{"compound": "4H-silicon carbide", "system": "iron replacing carbon, 4H, Fe_C(k), q = +2, 2 unpaired spins, relaxed off-center, no phonon–carrier scattering, n_def = 1×10²⁰ cm⁻³, orientational average", "method": "HSE06 (partly with r²SCAN force constants) + T-matrix and Boltzmann transport", "remark": "the same calculation in r2SCAN missed its lab check on dopants that give free carriers; leaves out scattering by the defect's spin or reorientation; may not be converged in the phonon mesh; from a small supercell, whose images affect the defect strongly", "κL (300 K, defect mass perturbation only) [W m-1 K-1]": 252}
{"compound": "monoclinic zirconia", "system": "copper replacing zirconium, charge 0, spin 1/2, about C1 symmetry, nucleus: Cu with 4 O at 1.81 to 1.89 Å, part of the defect, 3.07 Å from the atom with the most spin", "method": "HSE06 hybrid DFT", "remark": "transition-metal guests' couplings missed their lab check", "isotropic hyperfine coupling constant a_iso for ⁶³Cu [MHz]": -5.47, "b(⁶³Cu) in A∥ = a + 2b [MHz]": 2.39}
{"compound": "Sr-In compound SrIn2", "space_group": "P63/mmc", "system": "r2SCAN lattice parameters and atomic positions", "method": "r²SCAN + spin-orbit coupling + Boltzmann transport with a constant mean free path", "remark": "not checked against measurements", "orbital contribution to the transverse MR ratio (3-axis avg., B·λ = 100 T·nm) [%]": 4.9, "orbital contribution to the transverse MR ratio (3-axis avg., B·λ = 1000 T·nm) [%]": 160, "orbital contribution to the longitudinal magnetoresistance at Bλ = 100 T nm, averaged over x, y and z [%]": 1.2, "orbital contribution to the longitudinal magnetoresistance at Bλ = 1000 T nm, averaged over x, y and z [%]": 12}
{"compound": "nitrogen incorporated in place of oxygen in the amorphous InGaZnO4 network", "system": "fourfold O site in the pristine host, with Ga at 2.02 Å and In at 2.11, 2.16 and 2.29 Å", "method": "HSE06 (relaxed in HSE06)", "remark": "a learned potential made the glass; not checked against measurements, and a related check on crystals missed; one site in one model", "(0/-) charge transition level below the CBM [eV]": 1.19, "(0/-) charge transition level above the VBM [eV]": 1.54}
{"compound": "formation of RhCl(CO)* and CO* from RhCl(CO)2* on rhodium (111) precovered with NH at an areal density of 4.0 × 10¹⁴ cm⁻²", "system": "supercell area of 1.01 nm²", "method": "optB88-vdW//rev-vdW-DF2", "remark": "the same calculation in rev-vdW-DF2 missed its lab check on clean surfaces' barriers; the barrier may be too high, as the path starts above the reactants' lowest state; the layer rearranges into a higher form than its reference, and a lower one may exist; the saddle is mainly another motion than the bond's breaking", "Ea from the adsorbed reactant [eV]": 0.41, "transition-state energy relative to the gas-phase reactant [eV]": -3.02, "change in transition-state energy from the clean surface, with both energies relative to the gas [eV]": 0.24}
{"compound": "the reaction CH3CH(CH2)NC(CH3)NCH(CH3)CH3* → CH3CH(CH3)NC(CH3)N* + CH3CHCH2* on Al/Ni-terminated NiAl(110)", "method": "rev-vdW-DF2", "d(C–N) at the transition state for the bond being cleaved [angstrom]": 2.11, "magnitude of the imaginary frequency at the transition state in the rigid-slab approximation [1/cm]": 329, "net Bader charge on the adsorbate in the activated complex [e]": -1.54, "zero-point energy contribution to the forward activation barrier [eV]": -0.06}
{"compound": "the reaction CH2CH* → C2H2* + H* on Ru(10-11)", "method": "rev-vdW-DF2", "remark": "this method missed its lab check", "Ea from the adsorbed reactant [eV]": 0.08}
{"compound": "single Ag adatom on a 1.5% biaxially compressed Ag(111) surface", "method": "transition-state theory on RPBE with r²SCAN+rVV10's prefactor", "remark": "not checked against measurements; only a scale, as the barrier is under 3 kT", "rate constant k_hop(25 °C) per path, easiest direction [s⁻¹]": 2.1e+11, "rate constant k_hop(100 °C) per path, easiest direction [s⁻¹]": 3e+11, "rate constant k_hop(250 °C) per path, easiest direction [s⁻¹]": 4.5e+11, "rate constant k_hop(400 °C) per path, easiest direction [s⁻¹]": 5.7e+11}
{"compound": "gas-phase ligand exchange MoH2Cp2 + AlH3 → MoH3Cp + AlH2Cp", "method": "transition-state theory with Eckart tunneling on PBE0-D3(BJ)//ωB97X-D3(BJ)", "remark": "not checked against measurements; in ωB97M-V at 300 °C it's limited by the products' separation, so only an upper bound; needs a change of spin, so may be far slower", "log10(k∞/cm³ molecule⁻¹ s⁻¹) at 100 °C on the triplet surface": -37.8, "log10(k∞/cm³ molecule⁻¹ s⁻¹) at 200 °C on the triplet surface": -30.8, "log10(k∞/cm³ molecule⁻¹ s⁻¹) at 300 °C on the triplet surface": -26.2, "log10(k∞/cm³ molecule⁻¹ s⁻¹) at 400 °C on the triplet surface": -23.0}
{"compound": "the reaction AlH(CH3)F* → Al(CH3)F* + H* on Al/Rh-terminated RhAl(110)", "method": "harmonic transition-state theory on optB88-vdW//rev-vdW-DF2", "remark": "the same calculation in rev-vdW-DF2 missed its lab check on barriers", "200 °C forward rate constant, log10(k/s⁻¹)": 12.9, "300 °C forward rate constant, log10(k/s⁻¹)": 13.1, "400 °C forward rate constant, log10(k/s⁻¹)": 13.1, "log10 of the reverse reaction rate per site in s⁻¹ at unit coverages and 300 °C": 13.1, "log10 of the reactive sticking coefficient at 300 °C": 0.0}
{"compound": "Ce-substituted Pca2₁ ZrO2, 6.25% of cation sites", "system": "(001) film, -3% biaxial strain, Zr30Ce2O64 SQS cell, homogeneous polarization switching via the tetragonal phase", "method": "r²SCAN+rVV10", "remark": "not checked against measurements", "ferroelectric switching energy barrier [meV per formula unit]": 36.5, "energy of the polarization-reversed state with respect to the starting state, for a fixed dopant arrangement [meV per formula unit]": 3.0, "spontaneous polarization Ps (half the switched charge along c) [μC/cm²]": 60.6}
{"compound": "titanium at the coincidence-lattice interface of ruthenium (0001) with the nitrogen-terminated (111) face of TiN", "system": "solute coverage 1 atom per 1.01 nm², 16:13 coincidence cell, 13.9° rotation, TiN strained 0.3% and 0.3%", "method": "r2SCAN meta-GGA", "remark": "this method missed its lab check; an idealized interface, with no sites tried inside the TiN", "effect of solute on work of separation, per solute atom, Rice-Wang (positive = cohesion-enhancing, negative = embrittling), TiN-side fracture surface carrying the solute [eV]": -0.59, "solute effect on work of separation, ΔW_sep per unit area, solute on the TiN cleavage surface [J m⁻²]": -0.09}
{"compound": "monoclinic hafnium oxide", "space_group": "P21/c", "system": "nitrogen interstitial next to the hydrogen interstitial, charge state +2", "method": "r2SCAN meta-GGA", "remark": "such values missed their lab check", "O 1s BE shift vs. defect-free bulk in the initial-state approximation (single atom 2.9 Å from the defect centre, higher-valued of 2 environments at this distance) [eV]": 0.70, "O 1s initial-state CLS (binding-energy scale, perfect-crystal reference) of one atom at a distance of 3.3 Å from the defect centre [eV]": 0.35, "O 1s initial-state CLS (binding-energy scale, perfect-crystal reference) of one atom at a distance of 3.4 Å from the defect centre [eV]": 0.48, "O 1s initial-state CLS (binding-energy scale, perfect-crystal reference) of one atom at a distance of 3.9 Å from the defect centre [eV]": 0.70, "O 1s initial-state CLS (binding-energy scale, perfect-crystal reference) of one atom at a distance of 4.2 Å from the defect centre [eV]": 0.69}
{"compound": "N–H bond cleavage on electron attachment to gas-phase NH giving H⁻ and neutral N", "method": "CCSD(T)//ωB97X-D3(BJ)", "remark": "not checked against measurements", "thermodynamic threshold (T = 0 K) [eV]": 2.61}
{"compound": "gaseous tetraethylgermane (GeEt4)", "system": "Ge atom (bonded to 4 C), isolated molecular species", "method": "PBEsol ΔSCF on r²SCAN+rVV10 geometries", "remark": "a 3p hole stands in for the 3d one", "Ge 3d5/2 binding energy (referenced to the vacuum level, calibrated to one measured line) [eV]": 34.95, "ΔBE(Ge 3d5/2) vs. gas-phase GeH4 (reference Ge bonded to 4 H) [eV]": -1.90}
{"compound": "reaction RuH2(PF3)4(g) + 1/2 [Al(N(CH3)2)3]2(g) → RuAl(s) + 3/2 HN(CH3)2(g) + 4 PF3(g) + 3/2 CH3NCH2(g) + H2(g)", "method": "optB88-vdW//rev-vdW-DF2", "remark": "this method missed its lab check, putting depositions too far uphill", "electronic reaction energy ΔEr [eV]": 4.59, "thermodynamic driving force as ΔG of reaction at 200 °C, each gas at 1 bar [eV]": -0.79, "thermodynamic driving force as ΔG of reaction at 300 °C, each gas at 1 bar [eV]": -1.81, "thermodynamic driving force as ΔG of reaction at 400 °C, each gas at 1 bar [eV]": -2.82}
{"compound": "reaction TaF* + H* → Ta* + HF* on N-terminated ε-TaN(10-11)", "method": "r²SCAN+rVV10//rev-vdW-DF2", "remark": "the same calculation in rev-vdW-DF2 missed its lab check; freeing the products takes more than this barrier; a reactant or product has no intact minimum", "E_act vs. separately adsorbed reactants [eV]": 3.79}
{"compound": "initial complex of RhCl(CO)2 with Al(C2H5)3 on the gas-phase ligand-exchange pathway to Rh(C2H5)(CO)2 + Al(C2H5)2Cl", "system": "spin multiplicity 1", "method": "ωB97X-D3(BJ)", "relative entropy at 298 K and 1 bar (vs. separated reactants) [J/(mol K)]": -201.2, "length of the additional Rh-Al bond between the two reactants [angstrom]": 2.39, "Rh-Al Mayer bond order (extra bond between the reactants)": 0.57, "Hirshfeld fragment charge (first reactant) [e]": 0.00}
{"compound": "gaseous TaF3", "system": "name: tantalum trifluoride", "method": "ωB97M-V//ωB97X-D3(BJ)", "Ta 5d component of the MO hosting the attached electron after geometry relaxation of the anion [%]": 80, "Ta 6s component of the MO hosting the attached electron after geometry relaxation of the anion [%]": 9, "F 2p component of the MO hosting the attached electron after geometry relaxation of the anion [%]": 7, "excess-electron MO fraction outside the free atoms' occupied AO shells (optimized anion) [%]": 5, "root-mean-square radius of the excess electron's orbital at the optimized anion geometry [angstrom]": 1.4}
{"compound": "the reaction SiBr2I2* → SiBrI2* + Br* on Si-terminated TiSi(210) (axes b < c < a)", "method": "harmonic transition-state theory on rev-vdW-DF2", "remark": "this method missed its lab check on barriers; an earlier saddle may be higher; it probably has a faster way to split; the saddle is mainly another motion than the bond's breaking", "log10 of the reverse reaction rate per site in s⁻¹ at unit coverages and 300 °C": 3.1, "log10 of the reactive sticking coefficient at 300 °C": 0.0}
{"compound": "Ti in place of one Ir atom 0.3 Å below the Al/Ir-terminated IrAl(110) surface", "method": "BEEF-vdW on rescaled rev-vdW-DF2 geometries", "remark": "the same calculation in rev-vdW-DF2 missed its lab check on pure metals", "substitution energy of Ti for Ir relative to bulk Ti and bulk Ir [eV]": 0.50, "solute segregation energy (zero at the corresponding site 4.4 Å deep, negative where this site is more stable) [eV]": -1.12}
{"compound": "bare Si(100) slab with p(2×2) dimer buckling", "system": "surface Si atom (bonded to 3 Si, and to Mo of the adsorbate; 0.3 Å below the adsorbate-free surface's top heavy atom) beside the adsorbed product of the step MoO2Cl2 → MoO2Cl* + Cl*, surface coverage 0.85 nm⁻²", "method": "HSE06 ΔSCF on r²SCAN+rVV10 geometries", "remark": "its lab check passed, but had no case like this; the product may have lower forms; less sure, as electrons probably drifted into a level that the hole pulls down", "Si 2p3/2 core-electron binding energy (CEBE) from the adsorbate-free substrate's vacuum level on a scale anchored to one measured line [eV]": 104.40, "Si 2p3/2 binding energy shift relative to the substrate peak [eV]": 0.10}
{"compound": "gas-phase ion-pair formation e⁻ + MoOCl(OEt) → MoOCl⁻ + OEt⁺ (rearranged) + e⁻", "method": "r²SCAN-D4//ωB97X-D3(BJ)", "remark": "not checked against measurements; a ground state's spin is unsure", "thermodynamic threshold (T = 0 K) [eV]": 9.19}
{"compound": "Fd-3m Ge_(1−x)In_x with x = 1.56% (6.8×10²⁰ substitutional In atoms per cm³)", "system": "periodic neutral impurities, r2SCAN lattice of the undoped host, spin-orbit coupling neglected, conduction band minimum taken at the L point", "method": "LAK on r²SCAN geometries", "remark": "the same calculation in HSE06 missed its lab check", "optical bandgap increase with EF lowered rigidly in the undoped host bands to give the same hole count [eV]": 0.589, "m_opt (pristine host, rigid-band model, equal hole density) [m_0]": 0.296, "unscreened ħω_p (undoped host, rigid bands, same hole concentration) [eV]": 1.78}
{"compound": "hexagonal rhodium monoboride", "system": "single-crystalline, (10-10) top surface, I ∥ [-12-10], specularity parameter p = 0 at all surfaces", "method": "r²SCAN + a Boltzmann size-effect model", "remark": "not checked against measurements; its bulk resistivity comes from a calculation that missed its lab check", "resistivity at 295 K for a film thickness of 5 nm [uOhm cm]": 24.5, "resistivity at 295 K for a film thickness of 10 nm [uOhm cm]": 17.8, "resistivity at 295 K for a film thickness of 20 nm [uOhm cm]": 13.6}
{"compound": "bond scission of adsorbed MoOBr2 that gives MoBr2* and O* on molybdenum (321)", "method": "RPBE//rev-vdW-DF2", "remark": "a pose with a barely broken bond is lower; further bonds break past the saddle", "Ea from the adsorbed reactant [eV]": 0.14}
{"compound": "a-In–Ga–Zn–O with cation ratio In:Ga:Zn = 5:1:6", "system": "O atom (bonded to 4 In; 3.18 Å from the defect) at an O vacancy (charge +2; the missing O was bonded to 2 In and 2 Zn; nearest metals In at 2.5 Å, Zn at 2.6 Å, Zn at 2.6 Å, Zn at 2.6 Å and In at 2.7 Å)", "method": "r2SCAN meta-GGA", "remark": "such values missed their lab check; a learned potential made the glass", "¹⁷O quadrupole coupling C_Q (eQV_zz/h) [MHz]": 3.72, "quadrupolar asymmetry": 0.58}
{"compound": "CH2N* → HCN* + H* on the Si/Ti-terminated C54-TiSi2(131) surface (lattice parameters a < b < c)", "method": "r²SCAN+rVV10//rev-vdW-DF2", "remark": "not checked against measurements; the surface itself rearranges", "surface reaction energy ΔE, each adsorbate in its own cell [eV]": 0.83}
{"compound": "dicobalt hexacarbonyl tert-butylacetylene adsorbed on amorphous Al2O3 with 7.2 OH per nm²", "system": "molecular adsorbate, areal density 0.45 nm⁻²", "method": "r²SCAN+rVV10", "remark": "not checked against measurements; one small patch, and a learned potential made the glass; the surface is metastable, as it has a lower form", "adsorption energy E_ads (negative = exothermic) [eV]": -1.13}
{"compound": "isolated neutral Mn–Tl atom pair", "system": "lowest-energy electronic solution found, head-on encounter, energy as ECM", "method": "scalar-relativistic PBE0", "remark": "not checked against measurements; lacks spin-orbit coupling, which matters here", "r_min at 1 eV [angstrom]": 2.183, "r_min at 3 eV [angstrom]": 1.993, "r_min at 10 eV [angstrom]": 1.717, "r_min at 30 eV [angstrom]": 1.454, "r_min at 100 eV [angstrom]": 1.147}
{"compound": "gaseous ZnEtCl", "method": "PBE0-D3(BJ)", "magnitude of the dipole moment [D]": 2.74, "E_HOMO [eV]": -7.98, "computed HOMO-LUMO separation [eV]": 7.28, "zero-point vibrational energy [kJ/mol]": 173.3, "S°_298 [J/(mol K)]": 331, "strongest IR band position (harmonic) [1/cm]": 3037}
{"compound": "the aqueous cleavage of the Si-N bond of SiH2(NH2)-NHSiH3 (a cluster model of hydrogen-rich nitride or polysilazane) by H3PO4", "system": "3 further explicit waters, etchant at 1 mol/L, associative path", "method": "ωB97M-V/C-PCM//B3LYP-D4", "remark": "this method missed its lab check; probably overstates the barrier, as another protonated group would leave first; ωB97M-V's Si-N barriers are far below those from measured etch rates", "activation free energy at 25 °C (largest rise from the reactants or any earlier minimum) [kJ/mol]": 45.1, "common logarithm of the transition-state theory (TST) rate per bond per second in 1 molar etchant at 25 °C": 4.9}